First-principles data

Compound; Space group; Functional; Electronic permittivity; Refractive index; Birefringence; Reflectance below the gap; Electronic polarisability [Å³ per formula unit]
MnFe(PO4)2; Pmn21; HSE; 3.55; 1.89; 0.110; 0.094; 15.2